Calculated properties

Task: estimate the PBE0-D3(BJ)/SMD//B3LYP-D4 result for the wet-etch reaction in which aqueous F⁻ breaks the Si-Si bond of silicon modeled as a Si(SiH<sub>3</sub>)(OH)<sub>2</sub>-SiH<sub>3</sub> cluster (with 2 extra explicit water molecules and 1 M etchant, via an associative route) (remark: this method missed its lab check).
Answer: ΔG(separated reactants → product complex) at 25 °C -73.2 kJ mol⁻¹

Q: What does r2SCAN+rVV10//rev-vdW-DF2 give for CH<sub>2</sub>NCCH adsorbed on η2-CuAl(001) terminated by Al and Cu (axes b < c < a) (remark: the same calculation in rev-vdW-DF2 missed its lab check)?
A: The adsorption energy ΔE<sub>ads</sub> (exothermic negative) is -3.70 eV and the formation energy relative to CH<sub>4</sub>(g), NH<sub>3</sub>(g) and H<sub>2</sub>(g) is 4.32 eV.

Q: What does LAK on r2SCAN geometries give for a Ga atom (bonded to 5 O; 3.76 Å from the defect) at interstitial H (charge -1; as H on metal; nearest metals Ga at 1.6 Å, Ga at 2.3 Å, Ga at 3.0 Å, Ga at 3.1 Å and Ga at 3.2 Å) in non-crystalline Ga<sub>2</sub>O<sub>3</sub> (remark: such values missed their lab check; a learned potential made the glass; usually not the lowest form at this charge)?
A: The ⁷¹Ga quadrupolar coupling constant C_Q is 9.0 MHz.

Task: estimate the RPBE-D3//r2SCAN+rVV10 result for MeOH adsorbed on chlorinated α-Al2O3(0001), with 5.1 terminal Cl and 5.1 bridging OH per nm² (coverage 0.73 per nm², intact) (remark: not checked against measurements).
Answer: adsorbate binding energy E<sub>b</sub> (more negative = stronger binding) -0.76 eV

Q: What does r2SCAN+rVV10 on rescaled PBEsol geometries give for atomic iodine adsorbed on the (111) surface of Cu (copper) [Fm-3m] (close-packed A step (square microfacet), unreconstructed vicinal (557) surface, terrace width 12.4 Å, one I per 7.6 Å of step length) (remark: this method missed its lab check)?
A: The step-edge binding energy E<sub>b</sub> (most favourable terrace site to most favourable step site, positive for attraction to the step) is 0.22 eV, the change in step energy per unit length on moving I from the terrace to the step is -29 meV/Å, the base-10 logarithm of the occupation of the most favourable step site relative to the most favourable terrace site (dilute Boltzmann approximation, 25 °C) is 3.7, the base-10 logarithm of the occupation of the most favourable step site relative to the most favourable terrace site (dilute Boltzmann approximation, 200 °C) is 2.3 and the base-10 logarithm of the occupation of the most favourable step site relative to the most favourable terrace site (dilute Boltzmann approximation, 400 °C) is 1.6.

Q: What does RPBE//rev-vdW-DF2 give for the reaction Ir(C2H4)2(acac)* → Ir(C2H4)2* + acac* on Ir(211) precovered with 7.7 CO per nm² (1.82 nm² cell, acac: acetylacetonate) (remark: the barrier may be too high, as the path starts above the reactants' lowest state; DFT didn't follow the whole path)?
A: The apparent activation energy relative to the gas-phase reactant is 3.80 eV.

Q: What does RPBE on r2SCAN geometries give for rhodium impurity atoms dissolved in TaN (tantalum mononitride) [P-62m] (Δμ<sub>i</sub> ≤ 0 and vacancy E<sub>f</sub> ≥ 0 as the only bounds on the rich limits, no limits from other compounds) (remark: the same calculation in r2SCAN missed its lab check; may not be converged with the cell's size; this route is in doubt)?
A: The Ta-rich equilibrium activation enthalpy of diffusion via V_Ta, with its most stable site as the zero of energy is 5.34 eV and the equilibrium E<sub>a</sub> for Ta-vacancy-assisted diffusion from the ground-state site, N-rich is 3.38 eV.

Task: estimate the r2SCAN+rVV10 result for interstitial F at the coincidence interface of Si-terminated CoSi2(111) with two sheets of graphene (one solute atom per 1.10 nm², matched at 3:7 surface cells, rotated by 10.9°, graphene strained by 0.1% and 0.1%) (remark: not checked against measurements; an idealized interface, with no sites tried inside the graphene).
Answer: free-surface segregation energy from its most stable form, which pushes one Co off its site into an interstice, in bulk CoSi2 (negative if bound) (solute on the graphene fracture surface) 0.18 eV

Task: estimate the r²SCAN result for diffusion of P along the (11-23)[1-100] symmetric tilt GB in hcp Ru (remark: this method missed its lab check).
Answer: segregation energy relative to the most stable site in bulk Ru (negative = favourable) -1.71 eV

Q: What does rev-vdW-DF2 give for SiHCl<sub>3</sub>* → SiCl<sub>3</sub>* + H* on Ni-precovered Ni/Si-terminated NiSi(111) (7.8 Ni/nm²) (surface cell area 1.16 nm²) (remark: this method missed its lab check on clean surfaces' barriers; no saddle, as the path falls straight to the products)?
A: The highest energy on the proposed pathway, relative to the vapor-phase reactant is -1.49 eV.

Q: What does r2SCAN+rVV10 give for SiF<sub>4</sub>(ads) on clean Ti(0001) (undissociated, 0.84 molecules/nm²) (remark: this method missed its lab check; the slab's magnetism is unchecked; the slab's magnetism is probably much exaggerated; at best metastable, as a reacted form is lower in r2SCAN+rVV10)?
A: The adsorbate binding energy E<sub>b</sub> (more negative = stronger binding) is -1.21 eV.

Q: What does r2SCAN with HSE06 band edges give for Ti substituting for Ga in gallium aluminum arsenide (Ga<sub>7</sub>AlAs<sub>8</sub>) [F-43m] (ordered alloy, Wyckoff 24g, coordinated by 4 As at an average 2.46 Å, chemical potentials set to the elemental phases (all Δμ = 0)) (remark: not checked against measurements)?
A: The energy of defect formation with the Fermi level at the gap centre is 0.46 eV and the most stable charge state with the Fermi level at midgap is 0.00 e.

Q: What does r2SCAN with half a core hole give for an O atom (neighbours Ga at 1.86 Å (which has 4 O), Ga at 2.09 Å (4 O), In at 2.17 Å (6 O), In at 2.33 Å (6 O); 2.36 Å from the defect) at an O vacancy (charge 0; the missing O was bonded to 1 In and 2 Ga; nearest metals In at 1.5 Å, Ga at 1.6 Å, Ga at 2.4 Å, Zn at 2.7 Å and In at 3.4 Å) in a-In–Ga–Zn–O with cation ratio In:Ga:Zn = 3:1:1 (remark: such values missed their lab check; a learned potential made the glass)?
A: The E<sub>onset</sub>(with defect) − E<sub>onset</sub>(without defect) for the same atom's O K-edge absorption is -0.31 eV and the ΔE<sub>centroid</sub> (O K-edge XAS, relative to the same atom without the defect) is -0.36 eV.

Q: What does PBEsol give for an individual S atom on the (100) surface of Mo (remark: not checked against measurements)?
A: The adatom binding energy relative to the free atom (negative = bound) is -7.306 eV.

Q: What does HSE06 give for Ti substituting for In next to a vacant In site in bixbyite indium sesquioxide [Ia-3] (6-fold O-coordinated In site (mean distance 2.18 Å) and 6-fold O-coordinated In site (mean distance 2.19 Å), total magnetic moment 1 μB for q = +1 and 0 μB for q = 0) (remark: one charge is never the lowest (negative U); such barriers missed their lab check, and real ones can be far lower)?
A: The classical barrier to electron trapping by the defect in charge state +1, from configuration-coordinate curves is 0.09 eV and the Marcus barrier height for electron trapping at the defect with charge +1 is 0.08 eV.

Q: What does HSE06 ΔSCF give for a Si atom (bonded to 4 O at 1.57 to 1.71 Å; 2.6 Å from the defect's centre; 0.5 Å into the amorphous Hf0.5Zr0.5O2 from the SiO2/Hf0.5Zr0.5O2 interface nearest the channel's lower face) at an O vacancy (charge +2; 1.7 Å into the amorphous SiO2 from the SiO2/Hf0.5Zr0.5O2 interface nearest the channel's lower face) in a stack of Hf<sub>0.5</sub>Zr<sub>0.5</sub>O<sub>2</sub>-on-SiO<sub>2</sub> dielectric stack on the (001) surface of silicon (remark: atoms' shifts narrowly missed their lab check; one small model of the interface; the frozen core made Si's shifts 12% too large in test molecules)?
A: The Si 2p BE shift vs. the same atom without the defect is 0.45 eV.

Q: What does a mean-field microkinetic model on optB88-vdW//rev-vdW-DF2 (worse than guessing on published processes) give for thermal ALD of CoSi2 on Co/Si-terminated CoSi2(110) from Co(EtCp)2, then SiCl4, then H2 (doses: 10 Pa for 2 s then 100 Pa for 10 s then 100 Pa for 10 s, with 5 s purges) (remark: this model missed its lab check; growth from the precursor alone may be false; the model has no sink for the precursor's carbon, so any that stays limits growth; some by-products' volatility is assumed; no growth of CoSi2, with solid C favoured; that may be false, as this functional puts deposition too far uphill; the amount may depend on the film's assumed reach)?
A: The net Co growth per cycle at 400 °C is 0.035 atoms/nm² and the net Si growth per cycle at 400 °C is 0.023 atoms/nm².

Q: What does rev-vdW-DF2 give for the reaction Al(N(CH3)2)3* → Al(N(CH3)2)2* + N(CH3)2* on Al/Ni-terminated NiAl(110) precovered with 3.0 (Cp) per nm² (surface cell area 1.64 nm²) (remark: the layer rearranges into a higher form than its reference, and a lower one may exist)?
A: The TS Al···N distance (bond cleavage) is 2.76 Å, the modulus of the imaginary harmonic frequency of the transition structure on a rigid slab is 102 cm-1, the net Bader charge of the adsorbate at the transition state is -0.52 e and the zero-point energy contribution to the forward activation barrier is 0.06 eV.

Task: estimate the LC-ωPBE-D3(BJ)/SMD//B3LYP-D4 result for the aqueous cleavage of the Si-Ge bond of Si(OH)-Ge at a corner of a ten-atom cage cut from silicon and capped with H, as on a (111) face, with Si elsewhere (a cluster model of SiGe) by HF (3 further explicit waters, etchant at 1 mol/L, associative path) (remark: this method missed its lab check; no saddle was found, so a constrained structure stands in for it).
Answer: G<sub>rel</sub>(TS2) at 25 °C (Si–Ge bond rupture, isolated reactants = 0) 88.6 kJ mol⁻¹

Q: What does r²SCAN give for an O atom (bonded to 3 In and 1 Zn; 3.36 Å from the defect) at interstitial H (charge +1; as a hydroxyl; nearest metals Zn at 2.5 Å, In at 2.6 Å, In at 2.6 Å, Zn at 2.7 Å and In at 2.8 Å) in a-InZnO (In:Zn = 2:1) (remark: not checked against measurements; a learned potential made the glass; without the cell's charged background, about 0.2 eV higher per unit of positive charge; with the core hole its sign may differ)?
A: The initial-state contribution to the O 1s binding energy shift from the average over O atoms in the defect-free film is 0.41 eV and the change in the atom's initial-state O 1s binding energy on introducing the defect is 0.03 eV.

Q: What does LAK on r2SCAN geometries give for a Zn atom (neighbours O at 1.98, 1.98, 2.00 and 2.04 Å; nearest metal In at 3.10 Å; 2.34 Å from the defect) at interstitial H (charge +1; as a hydroxyl; nearest metals Zn at 2.3 Å, Zn at 2.3 Å, In at 2.5 Å, In at 2.6 Å and In at 2.7 Å) in a-InZnO (In:Zn = 5:1) (remark: such values missed their lab check; a learned potential made the glass)?
A: The nuclear quadrupole coupling constant C_Q of ⁶⁷Zn is -16.9 MHz and the EFG asymmetry parameter η is 0.24.

Task: estimate the HSE06-D3(BJ) result for the band of the symmetric N-H stretch of weakly hydrogen-bonded NH2 bonded to Hf and Si (one mode per cell) at the reacting site after the step N-H* + HfCl4 → N-HfCl3* + HCl on α-cristobalite SiO2(101) with 4.9 NH2 per nm² (1.6 nm² cell) (remark: such values missed their lab check in r2SCAN+rVV10; one of several forms of this termination; the product may have lower forms).
Answer: wave number (harmonic) 3427 cm-1

Task: estimate the HISS result for interstitial hydrogen near the interface of amorphous SiO<sub>2</sub> on (010) β-Ga<sub>2</sub>O<sub>3</sub> (depth of 3.4 Å in amorphous SiO<sub>2</sub> from interface 1, 1 O neighbor(s) in charge state +1, 1 Si neighbor(s) in charge state -1) (remark: one site in one model; a metastable level in HSE06; its depth differs with its charge; the same calculation in HSE06 missed its lab check).
Answer: (0/-1) charge-state transition level above the valence-band edge of β-Ga<sub>2</sub>O<sub>3</sub> 3.46 eV

Q: What does LAK ΔSCF on r2SCAN geometries give for an In atom (neighbours O at 2.06, 2.11, 2.15, 2.37 and 2.57 Å; H at 1.85 Å; nearest metal Ga at 3.28 Å; 1.85 Å from the defect) at interstitial H (charge -1; as H on metal; nearest metals In at 1.9 Å, In at 1.9 Å, Ga at 2.6 Å, In at 3.2 Å and Ga at 3.3 Å) in amorphous In-Ga oxide (In:Ga = 2:1) (remark: not checked against measurements; a learned potential made the glass; usually not the lowest form at this charge; includes a lasting rearrangement of the glass; without the cell's charged background, about 0.2 eV higher per unit of positive charge)?
A: The In 3d chemical shift in binding energy, referenced to the average of all In sites in the defect-free film is -0.28 eV.